DFT results

NpMn3O6F2 [#12] by r2SCAN+U → electron mass parallel to the b-axis 1.9 m_e, conduction-band effective mass 16° off the bc-plane normal 2.2 m_e, effective mass mn* for electrons 16° away from the c axis 4.5 m_e
GaCu2Ca2 [#15] by DFT-r2SCAN → mean atomic volume 20.5 Å³ per atom